First-principles data

r2SCAN+rVV10 with HSE06 band edges predicts that monolayer HfSe2 on Os(0001) (remark: this method failed a lab check: a barrier's change between two contacts, against spectra) has an electron barrier of 0.306 eV and a hole barrier of 0.830 eV. r2SCAN with HSE06 band edges predicts that WSi2 on Si(001), with segregated Sn (remark: this method failed a lab check: a barrier's change on adding atoms) has an electron barrier of 0.591 eV and a hole barrier of 0.528 eV. r2SCAN+rVV10 with HSE06 band edges predicts that the hexagonal Zr₅Al₃C(101̄1)/SiC(110) (F4̄3m) contact (remark: this method failed a lab check: a barrier's change between two metals on one substrate) has an electron barrier of 0.528 eV and a hole barrier of 1.70 eV. r2SCAN+rVV10 with HSE06 band edges predicts that the cubic Nb(110)/cubic In₂O₃(110) contact (remark: this method failed a lab check: a barrier's change between two metals on one substrate) has an electron barrier of -0.561 eV and a hole barrier of 3.16 eV. r2SCAN+rVV10 with HSE06 band edges predicts that the tetragonal RuO₂(101)/cubic InP(110) contact (remark: this method failed a lab check: a barrier's change between two metals on one substrate) has an electron barrier of 0.493 eV and a hole barrier of 0.889 eV. r2SCAN+rVV10 with HSE06 band edges predicts that CuZn(110) in contact with SrHfO₃(001) (orthorhombic perovskite structure) has an electron barrier of 2.29 eV. r2SCAN+rVV10 with HSE06 band edges predicts that the rhombohedral Ni₃S₂(011̄2)/cubic LuN(100) contact (remark: this method failed a lab check: a barrier's change between two metals on one substrate) has an electron barrier of 0.329 eV and a hole barrier of 0.735 eV. In experiments on Yb on Si, the Schottky barrier for holes is 0.77 eV (p-type Si, not corrected for image force, I-V). r2SCAN with HSE06 band edges gives the interface between Yb and Si(100) an electron barrier of 0.0839 eV and a hole barrier of 1.04 eV. r2SCAN+rVV10 with HSE06 band edges predicts that the hexagonal Mg(0001)/tetragonal La₂O₂Te(103) contact (remark: this method failed a lab check: a barrier's change between two metals on one substrate) has an electron barrier of 1.09 eV and a hole barrier of 1.52 eV. r2SCAN+rVV10 with HSE06 band edges gives Fm-3m PtSn2(110) on I-42m Cu2CdGeTe4(001) (remark: this method failed a lab check: a barrier's change between two metals on one substrate) an electron barrier of 0.216 eV and a hole barrier of 0.309 eV. r2SCAN+rVV10 with HSE06 band edges predicts that the rhombohedral Ti₈C₅(011̄2)/tetragonal GeO₂(100) contact (remark: this method failed a lab check: a barrier's change between two metals on one substrate) has an electron barrier of -0.0757 eV and a hole barrier of 3.83 eV. r2SCAN with HSE06 band edges gives Ti2AlC on Si(110) (remark: this method failed a lab check: a barrier's change between two nitrides or other such compounds on Si or Ge) an electron barrier of 0.348 eV and a hole barrier of 0.771 eV.